First-principles data

We ran HISS on the (100) surface of SrLa2Sn2 (P4/mbm) (4.5 Å film) and found that its D(E) averaged from about 0.2 eV below to about 0.2 eV above EF is 0.857 states/eV per atom.
When a (11-20)-oriented surface of Au2GeSb (R-3m, rhombohedral) (4.0 Å slab) is calculated with SCAN+rVV10, the D(E) averaged from about 0.2 eV below to about 0.2 eV above EF is 0.396 states/eV per atom.
We ran rev-vdW-DF2 on the (100) surface of Pd5Au7 (C2/m) (12.8 Å film) and found that its D(E) averaged from about 0.2 eV below to about 0.2 eV above EF is 0.625 states/eV per atom.
We ran WC on a thin film exposing the (100) face of HfPd2Au6 intermetallic (around 12 Å in thickness, indices relative to the ordered structure's axes, outermost Au exchanged for Hg) and found that its D(E) averaged from about 0.2 eV below to about 0.2 eV above EF is 0.387 states/eV per atom.
When a sheet of MnCo2Se6 (C2/m) (2 layers) is calculated with rVV10, the D(E) averaged from about 0.2 eV below to about 0.2 eV above EF is 0.490 states/eV per atom, the degree of spin polarisation around EF is 8.80 % and the maximum local spin moment is 2.790 μB.
When a (001)-oriented surface of Rh4Ni intermetallic (Immm, orthorhombic) (6.6 Å slab) is calculated with MS0, the D(E) averaged from about 0.2 eV below to about 0.2 eV above EF is 1.356 states/eV per atom, the degree of spin polarisation around EF is 2.66 % and the maximum local spin moment is 1.081 μB.
When a (010) film of Sc2Ni2Zn (about 8 Å thick (on the ordered crystal's own axes), with Pt for the outermost Ni) is calculated with optPBE-vdW, the D(E) averaged from about 0.2 eV below to about 0.2 eV above EF is 0.956 states/eV per atom and the maximum local spin moment is 0.000 μB.
We ran mBEEF on a (010)-oriented surface of Hf3Pd2NiGaAl2 (Amm2, orthorhombic) (12.2 Å slab) and found that its D(E) averaged from about 0.2 eV below to about 0.2 eV above EF is 0.588 states/eV per atom.
We ran DFT (r2SCAN) on scandium indium gallium nitride (Sc4InGaN2) (P-6m2, hexagonal) and found that its D(E) averaged from about 0.2 eV below to about 0.2 eV above EF is 0.500 states/eV per atom.
When a (100)-oriented surface of tantalum nickel silicide (Ta2NiSi2) (C2/m, monoclinic) (8.3 Å slab) is calculated with DFT-PBEsol, the D(E) averaged from about 0.2 eV below to about 0.2 eV above EF is 0.736 states/eV per atom.
We ran DFT-PBEsol on a (111)-oriented surface of yttrium nickel boride (Y2Ni6B) (Fm-3m, cubic) (8.9 Å slab) and found that its D(E) averaged from about 0.2 eV below to about 0.2 eV above EF is 0.525 states/eV per atom.
When an atomically thin sheet of HfSbSe4 (C2/m, monoclinic) (1L) is calculated with r2SCAN-L, the D(E) averaged from about 0.2 eV below to about 0.2 eV above EF is 0.359 states/eV per atom.